Simulation summary

formula, symmetry, functional, result
Sr2CoFeO6, I4/mmm, r2SCAN+U, worst-axis ρ_0λ 55.2 ×10⁻¹⁶ Ω m²; degree of spin polarization of the current 98 %
MgRh3Al2, P4/mmm, r2SCAN, worst-axis ρ_0λ 20.9 ×10⁻¹⁶ Ω m²
Sc3Ni3Ga, Cmcm, r2SCAN, worst-axis ρ_0λ 30.1 ×10⁻¹⁶ Ω m²
Pd12InSb3, P4/mmm, r2SCAN, worst-axis ρ_0λ 28.6 ×10⁻¹⁶ Ω m²
Y2RuGe, Amm2, r2SCAN, worst-axis ρ_0λ 39.1 ×10⁻¹⁶ Ω m²
Pd2ZnAl6, C2/m, r2SCAN, worst-axis ρ_0λ 18.0 ×10⁻¹⁶ Ω m²
Y3NpPu2N6, C2/m, r2SCAN, worst-axis ρ_0λ 328 ×10⁻¹⁶ Ω m²
Mg2FeB6, Pbam, r2SCAN, worst-axis ρ_0λ 117 ×10⁻¹⁶ Ω m²
Y2Pd4ZnSi3, P-4m2, r2SCAN, worst-axis ρ_0λ 22.9 ×10⁻¹⁶ Ω m²
Pd4Au5Zn, P4/mmm, r2SCAN, worst-axis ρ_0λ 15.1 ×10⁻¹⁶ Ω m²
Rh4Ir4Pt5, I4/m, r2SCAN, worst-axis ρ_0λ 7.25 ×10⁻¹⁶ Ω m²
NbPd5Pt6, Immm, r2SCAN, worst-axis ρ_0λ 11.9 ×10⁻¹⁶ Ω m²
La5Sn2O12, C2/m, r2SCAN, worst-axis ρ_0λ 128 ×10⁻¹⁶ Ω m²; degree of spin polarization of the current -100 %
Ti4NiIr3, I4/mmm, r2SCAN, worst-axis ρ_0λ 10.9 ×10⁻¹⁶ Ω m²
MgSn4, P21/c, r2SCAN, worst-axis ρ_0λ 36.6 ×10⁻¹⁶ Ω m²
TcBe8Al3, P3m1, r2SCAN, worst-axis ρ_0λ 53.2 ×10⁻¹⁶ Ω m²
Ti2Al4C5, R-3m, r2SCAN, worst-axis ρ_0λ 289 ×10⁻¹⁶ Ω m²
CaIr2Ga2, P4/nmm, r2SCAN, worst-axis ρ_0λ 47.0 ×10⁻¹⁶ Ω m²
HfMoSi, Pnma, r2SCAN, worst-axis ρ_0λ 24.5 ×10⁻¹⁶ Ω m²
Y5Zn2Al, I4/mcm, r2SCAN, worst-axis ρ_0λ 32.1 ×10⁻¹⁶ Ω m²; degree of spin polarization of the current -21 %
Y2NiAu3, Pmm2, r2SCAN, worst-axis ρ_0λ 15.3 ×10⁻¹⁶ Ω m²
NiCuAu6, I4/mmm, r2SCAN, worst-axis ρ_0λ 10.0 ×10⁻¹⁶ Ω m²
ZrFeAl4, Pmma, r2SCAN, worst-axis ρ_0λ 53.6 ×10⁻¹⁶ Ω m²
ordered Sr0.25Ca0.75Zn, P4/mmm, r2SCAN, worst-axis ρ_0λ 12.3 ×10⁻¹⁶ Ω m²
Pt2AuAl, P4/mmm, r2SCAN, worst-axis ρ_0λ 56.8 ×10⁻¹⁶ Ω m²
MoGa2, Cmcm, r2SCAN, worst-axis ρ_0λ 42.8 ×10⁻¹⁶ Ω m²
MnNi2Cu, I-4m2, r2SCAN, worst-axis ρ_0λ 15.4 ×10⁻¹⁶ Ω m²; degree of spin polarization of the current 12 %
hexagonal Laves phase HoOs2, -, r2SCAN, worst-axis ρ_0λ 12.8 ×10⁻¹⁶ Ω m²
Hf2ZnAs, P21/m, r2SCAN, worst-axis ρ_0λ 35.2 ×10⁻¹⁶ Ω m²
Zr6TiRh5, Immm, r2SCAN, worst-axis ρ_0λ 18.9 ×10⁻¹⁶ Ω m²; degree of spin polarization of the current 12 %
La4PtGa, P21/m, r2SCAN, worst-axis ρ_0λ 32.1 ×10⁻¹⁶ Ω m²; degree of spin polarization of the current -2 %
Nb2Pd, Fmmm, r2SCAN, worst-axis ρ_0λ 12.1 ×10⁻¹⁶ Ω m²